a-TiO₂ (4.1 OH/nm²), reaction MoCl5 → MoCl4* + Cl* at a full inhibitor layer of butylphosphonic acid (bound by BuPO3H2 + OH* → PC4H10O3* + H2O; 3.4 per nm²), 1.46 nm² periodic slab model / optB88-vdW//r²SCAN+rVV10 (remark: not checked against measurements; a higher saddle may lie on the way; an unconfirmed saddle; one patch of a glass that a learned potential made) / transition-state energy relative to the separated reactants: 0.50 eV / ΔE‡ (from the adsorbed state): 1.47 eV / shift of the transition-state energy by the inhibitor, inhibited less uninhibited surface, each at its best site: 1.80 eV
a-SiO₂ (4.1 OH/nm²), reaction O-H* + Ru(tmm)(CO)3 → O-Ru(CO)3(tmm·H)* (Ru(tmm)(CO)3 = tricarbonyl(trimethylenemethane)ruthenium) at a full inhibitor layer of pivalic acid (bound by tBuCOOH + OH* → C5H9O2* + H2O; 2.8 per nm²), less one molecule per cell,, 1.45 nm² periodic slab model / r²SCAN+rVV10 (remark: not checked against measurements; an unconfirmed saddle; one patch of a glass that a learned potential made; the slab has a lower form) / transition-state energy relative to the separated reactants: 0.91 eV / ΔE‡ (from the adsorbed state): 1.63 eV / shift of the transition-state energy by the inhibitor, inhibited less uninhibited surface, each at its best site: 0.74 eV
clean Cu(111), reaction Hf(NMe2)4 → C8H23HfN4* + H* (by C-H scission; Hf(NMe2)4 = tetrakis(dimethylamido)hafnium) at a full inhibitor layer of 3-hexyne (bound by hexyne → C6H9* + ½ H2; 2.7 per nm²), 1.48 nm² periodic slab model / r²SCAN+rVV10 (remark: not checked against measurements; an unconfirmed saddle; the inhibitors move aside, over an unknown barrier) / transition-state energy relative to the separated reactants: 0.79 eV / ΔE‡ (from the adsorbed state): 1.47 eV
a-Al₂O₃ (7.2 OH/nm²), reaction O-H* + Si2H6 → O-SiH2(SiH3)* + H2, 1.11 nm² periodic slab model / rev-vdW-DF2//r²SCAN+rVV10 (remark: r2SCAN+rVV10 missed its lab check on barriers; one patch of a glass that a learned potential made; the slab has a lower form) / transition-state energy relative to the separated reactants: 0.44 eV
a-Ta₂O₅ (4.7 OH/nm²), reaction O-H* + HfCl4 → O-HfCl3* + HCl at a full inhibitor layer of acetylacetone (enol) (bound by Hacac + OH* → C5H7O2* + H2O; 3.1 per nm²), less one molecule per cell,, 1.27 nm² periodic slab model / HSE06-D3(BJ)//r²SCAN+rVV10 (remark: not checked against measurements; from a constrained structure, not a true saddle; one patch of a glass that a learned potential made; the slab has a lower form) / transition-state energy relative to the separated reactants: -1.87 eV / ΔE‡ (from the adsorbed state): 0.85 eV / shift of the transition-state energy by the inhibitor, inhibited less uninhibited surface, each at its best site: -0.31 eV
a-HfO₂ (6.7 OH/nm²), reaction HfCl4 → HfCl3* + Cl* at a full inhibitor layer of acetic acid (bound by AcOH + OH* → C2H3O2* + H2O; 6.7 per nm²), 1.19 nm² periodic slab model / rev-vdW-DF2//r²SCAN+rVV10 (remark: not checked against measurements; from a constrained structure, not a true saddle; one patch of a glass that a learned potential made; other bonds change too) / transition-state energy relative to the separated reactants: 3.12 eV / ΔE‡ (from the adsorbed state): 4.48 eV / shift of the transition-state energy by the inhibitor, inhibited less uninhibited surface, each at its best site: 4.88 eV
TiN(100) (clean surface), reaction RuCp2 → C10H9Ru* + H* (by C-H scission, with the H going to the surface's N; RuCp2 = bis(cyclopentadienyl)ruthenium) at a full inhibitor layer of pyridine (bound by pyridine → C5H4N* + ½ H2; 4.5 per nm²), 1.78 nm² periodic slab model / r²SCAN+rVV10 (remark: not checked against measurements; from a constrained structure, not a true saddle) / transition-state energy relative to the separated reactants: 3.40 eV / ΔE‡ (from the adsorbed state): 4.02 eV / shift of the transition-state energy by the inhibitor, inhibited less uninhibited surface, each at its best site: 3.16 eV
a-Si₃N₄ surface bearing 4.3 NH₂ groups and 4.3 NH groups per nm², reaction [C2H3O2]* + HfCpCl3 → Cl* + [C2H3O2]Hf(C5H5)Cl2 (HfCpCl3 = trichloro(cyclopentadienyl)hafnium) at a full inhibitor layer of acetic acid (bound by AcOH + NH2* → C2H3O2* + NH3; 4.3 per nm²), less one molecule per cell,, 1.16 nm² periodic slab model / HSE06-D3(BJ)//r²SCAN+rVV10 (remark: not checked against measurements; its edge-sharing tetrahedra may be unusually reactive; one patch of a glass that a learned potential made; the slab has a lower form) / transition-state energy relative to the separated reactants: 0.59 eV / ΔE‡ (from the adsorbed state): 2.12 eV / ΔE_rxn (separated reactants → adsorbed products): -0.87 eV / reaction energy from the separated reactants to the separated products: 0.11 eV
Cu₂O(100) with bridging OH at an areal density of 5.6/nm², standing in for copper's native oxide, reaction O-H* + Ru(tmm)(CO)3 → O-Ru(CO)3(tmm·H)* (Ru(tmm)(CO)3 = tricarbonyl(trimethylenemethane)ruthenium) at a full inhibitor layer of aniline (bound by aniline + OH* → C6H6N* + H2O; 4.2 per nm²), 1.43 nm² periodic slab model / HSE06-D3(BJ)//r²SCAN+rVV10 (remark: not checked against measurements; from a constrained structure, not a true saddle) / transition-state energy relative to the separated reactants: 3.99 eV / ΔE‡ (from the adsorbed state): 4.52 eV / shift of the transition-state energy by the inhibitor, inhibited less uninhibited surface, each at its best site: 3.67 eV
non-crystalline CaMgSi₂O₆, reaction Ca-O + H2O → Ca-OH + H-O of one molecule with one Ca-O bond, average of 2 typical bonds / rev-vdW-DF2 on r²SCAN+rVV10 geometries (remark: barely checked against measurements; a learned potential made the glass; probably about 0.2 eV too low, to judge by coupled cluster on molecules; the search is unsure in glasses with a metal; many such bonds gave no path; the molecule may have easier ways to react; at some sites the attacked bond doesn't fully break) / reaction barrier measured from the free molecule and the empty glass: 1.24 eV
hydrogenated amorphous silicon carbon nitride (SiCN:H) with 39 at.% H (model composition Si₃₆N₂₂C₂₈H₅₄), reaction Si-CH3 + H2 → Si-H + CH4 of one molecule with one Si-CH3 bond, average of 3 typical bonds / r²SCAN+rVV10 (remark: barely checked against measurements; the glass is a bond-switching model; probably about 0.2 eV too low, to judge by coupled cluster on molecules) / reaction barrier measured from the free molecule and the empty glass: 2.81 eV / E_act with respect to the molecule's most favorable state next to the bond: 2.93 eV
amorphous SiBCN with 8% H (modelled as Si28B24N54C8H10), reaction B-N + NH3 → B-NH2 + H-N of one molecule with one B-N bond, at one 1.44 Å bond picked as typical, with the attacked B bonded to 2 N and 1 C, and the leaving N to 2 B and 1 Si at angles of 98° and 129° to the bond / r²SCAN+rVV10 (remark: barely checked against measurements; the glass is a bond-switching model; this glass's gap and easiest reactions may be those of defects; probably about 0.2 eV too low, to judge by coupled cluster on molecules; the attacked bond doesn't fully break) / reaction barrier measured from the free molecule and the empty glass: 0.91 eV / E_act with respect to the molecule's most favorable state next to the bond: 1.24 eV
clean W(110), reaction [C2H3O2]* + Mo(MeCp)(CO)2(NO) → [C2H3O2]Mo(MeCp)(CO)(NO)* + CO (Mo(MeCp)(CO)2(NO) = dicarbonyl(methylcyclopentadienyl)(nitrosyl)molybdenum) at a full inhibitor layer of acetic acid (bound by AcOH → C2H3O2* + ½ H2; 7.4 per nm²), 1.48 nm² periodic slab model / rev-vdW-DF2//r²SCAN+rVV10 (remark: not checked against measurements; an unconfirmed saddle) / transition-state energy relative to the separated reactants: 1.38 eV / ΔE‡ (from the adsorbed state): 1.81 eV
clean Ru(0001), reaction AlMe2(OiPr) → AlMe(OiPr)* + Me* (AlMe2(OiPr) = isopropoxodimethylaluminium) at a full inhibitor layer of acetic acid (bound by AcOH → C2H3O2* + ½ H2; 7.6 per nm²), 1.57 nm² periodic slab model / rev-vdW-DF2//r²SCAN+rVV10 (remark: not checked against measurements; from a constrained structure, not a true saddle) / transition-state energy relative to the separated reactants: 3.66 eV / ΔE‡ (from the adsorbed state): 4.49 eV
non-crystalline Al₃O₃N, reaction Al-N + H2O → Al-OH + H-N of one molecule with one Al-N bond, lowest located in a site search for this bond type / rev-vdW-DF2 on r²SCAN+rVV10 geometries (remark: barely checked against measurements; a learned potential made the glass; probably about 0.2 eV too low, to judge by coupled cluster on molecules; the search is unsure in glasses with a metal; the molecule may have easier ways to react) / reaction barrier measured from the free molecule and the empty glass: 0.45 eV
non-crystalline Y₂Si₂O₇, reaction Si-O + H2O → Si-OH + H-O of one molecule with one Si-O bond, one reaction site chosen for a low transition state: 1.57 Å bond, attacked Si 4-fold coordinated by O, leaving O linked to 1 Si and 1 Y at 139° from the bond / r²SCAN on r²SCAN+rVV10 geometries (remark: barely checked against measurements; a learned potential made the glass; other bonds change too; probably about 0.2 eV too low, to judge by coupled cluster on molecules; the search is unsure in glasses with a metal; the highest of 2 saddles; the attacked bond doesn't fully break; includes a lasting rearrangement of the glass; a higher saddle may lie on the way) / reaction barrier measured from the free molecule and the empty glass: 0.17 eV